| Compound | Space group | Case | Theory | Result |
|---|---|---|---|---|
| Fe3Ag3Zn2 | P4/mmm | double counting: fixed, bands: r2scan, kelvin: 600 | r2SCAN+DMFT at 600 K with a fixed double counting | resistivity change with the assumed scattering rate scaled by 0.1 25 %; DMFT power factor in the paramagnetic state at 600 K 0.0 μW/(cm K²); DMFT electronic thermal conductivity κe at 600 K 17.3 W m-1 K-1 |
| SnPtO₄ | P4̄2₁m, no. 113 | - | DFT (r2SCAN) | calculated band-gap energy 1.03 eV |
| Li2MgNb4Ru4Ge4 | P-42m | - | hybrid DFT (HSE06) | formation energy per atom -0.53 eV per atom |
| Ga₁₂Zn₅O₂N₁₄ | Imm2, no. 44 | temperature: 300 | DFT (r2SCAN) | 4ph scattering rate Γ_4ph normalised by the total rate for heat-carrying modes at 300 K (BTE with r2SCAN force constants) 5.2 %; r2SCAN BTE mean free path Λ50 at 50% thermal conductivity accumulation at 300 K 256.4 nm |